Simulation summary

formula, case, theory, remark, result
MoCl₂* → MoCl* + Cl* on Mo(110) precovered with 5.3 C/nm², surface cell area 1.12 nm², optB88-vdW//rev-vdW-DF2, "this method puts whole depositions too far uphill; the surface itself rearranges; the layer rearranges into a higher form than its reference, and a lower one may exist; the layer has a lower arrangement that the search missed", reaction energy (each species adsorbed separately) -0.91 eV
adsorbed Si₂H₆ + adsorbed F → adsorbed SiH₃SiH₂ + adsorbed HF on Si-terminated NbSi₂(101̄2), -, r2SCAN+rVV10//rev-vdW-DF2, not checked against measurements, reaction energy (each species adsorbed separately) 0.51 eV
dissociation of adsorbed RuO₃ into adsorbed RuO₂ and O on O-precovered Ru(0001) (9.8 O atoms per nm²), surface cell area 1.02 nm², optB88-vdW//rev-vdW-DF2, this method puts whole depositions too far uphill, reaction energy (each species adsorbed separately) -0.23 eV
reaction Cu(iPr-amd)* + O* → Cu* + CH3CH(CH3)NC(CH3)(O)NCH(CH3)CH3* on Cu(111), "iPr-amd: N,N'-diisopropylacetamidinate", RPBE//rev-vdW-DF2, this method puts whole depositions too far uphill, reaction energy (each species adsorbed separately) 1.98 eV
"loss of one H atom from adsorbed CH₃NH to the surface, forming CH₃N* and H*, on Si-terminated CoSi₂(111)", -, rev-vdW-DF2, not checked against measurements, reaction energy (each species adsorbed separately) 0.75 eV
"hydroxylated wurtzite ZnO(0001), with 5.6 bridging OH per nm²", "etch step *Zn + *OH + HF(g) → *Zn-F + H2O(g) (HF turning OH into H2O), 1.08 nm² surface cell", r2SCAN+rVV10, not checked against measurements; the polar slab has an unscreened field, "reaction energy (from the separated reactants to the separated products) -0.45 eV; reaction energy (from the separated reactants to the separated products, at the best site found) -0.50 eV"
reaction Zr(N(CH3)2)(Cp)* → Zr(N(CH3)2)* + (Cp)* on Si-terminated ZrSi2(021) (axes c < a < b), -, r2SCAN+rVV10//rev-vdW-DF2, this method puts whole depositions too far uphill, reaction energy (each species adsorbed separately) 1.13 eV
"amorphous Si₂N₂O with NH₂, OH and NH surface densities of 1.7, 3.4 and 3.4 nm⁻², respectively", "etch step (*NH)2(*O)SiF + HF(g) + NH3(g) → (*NH)(*O)SiF2 + *NH2 + NH3(g) (HF breaking the Si-N back bond, with NH3 as the proton's relay), site: Si, initial bonds (Å): F 1.59, O 1.64, N 1.69, N 1.71, bond broken: 1.71 Å, cell area: 1.18 nm²", HSE06-D3(BJ)//r2SCAN+rVV10, "not checked against measurements; its edge-sharing tetrahedra may be unusually reactive; one patch of a glass that a learned potential made; one site of one small amorphous model; the surface is metastable, as it has a lower form", "reaction energy (from the separated reactants to the separated products) -1.17 eV; reaction energy (from the separated reactants to the adsorbed products, before desorption) -1.56 eV; desorption energy of the gaseous product 0.39 eV"
a-SiO₂ with 4.1 OH/nm², "reaction O-H* + (O)2MoCl3* → (O)3MoCl2* + HCl (later ligand exchange; following O-H* + MoCl5 → O-MoCl4* + HCl and then O-H* + O-MoCl4* → (O)2MoCl3* + HCl; the grafted Mo is bonded to two O of the surface), 1.45 nm² surface cell", HSE06-D3(BJ)//r2SCAN+rVV10 with a ωB97M-V cluster correction, not checked against measurements; one patch of a glass that a learned potential made, "reaction energy (to the separated products) 1.03 eV; reaction energy (to the adsorbed products, before desorption) 0.91 eV; desorption energy of the gaseous product 0.12 eV"
CuCl surface with (110) orientation, "ligand transfer Cl* + Hacac → acac* + HCl, which hands acac to a top Cu atom (originally bonded to 3 Cl), 1.60 nm² surface cell", r2SCAN+rVV10, "not checked against measurements; the product has a lower form; the whole slab distorted, so it may not be the real surface", reaction energy (from the separated reactants to the separated products) 1.06 eV; desorption energy of the gaseous product 0.46 eV
reaction Ta(NH2)* → Ta* + NH2* on N-terminated ε-TaN(10-11), -, optB88-vdW//rev-vdW-DF2, this method puts whole depositions too far uphill, reaction energy (each species adsorbed separately) 0.17 eV
the reaction Mo(NH3)F4* → MoF4* + NH3* on Mo/N-terminated β-Mo2N(001), -, rev-vdW-DF2, this method puts whole depositions too far uphill; the program warned about an electronic state, reaction energy (each species adsorbed separately) -0.08 eV